First-principles data

crystal  functional  remark  log10 k_fwd (s⁻¹) at 200 °C  log10 k_fwd (s⁻¹) at 300 °C  log10 k_fwd (s⁻¹) at 400 °C  log10 of the reverse rate constant in s⁻¹ at 300 °C, per site at unit coverages
the reaction CCCHCO* → CHCC* + CO* on Ir(100)  harmonic transition-state theory on rev-vdW-DF2  this method missed its lab check on barriers  5.3  6.8  7.8  2.4